Computed values

the reaction HCOOH* → COOH* + H* on Ir(211) precovered with 12.8 F per nm², 1.09 nm² cell; rev-vdW-DF2 (remark: this method missed its lab check on clean surfaces' barriers; the layer rearranges into a higher form than its reference, and a lower one may exist; the clean surface's value is doubtful); E_TS(covered) − E_TS(clean), both relative to the gas phase 1.25 eV